formula & symmetry & method & result & measured \\
\hline
PdBi2 & Pnnm & r²SCAN & theoretical bandgap 0.00 eV & PdBi2 (phase not stated): band gap 0 eV (a metal, no gap) \\
Pb2TcO4 & P42/mbc & r²SCAN & enthalpy of formation -1.44 eV atom⁻¹ & - \\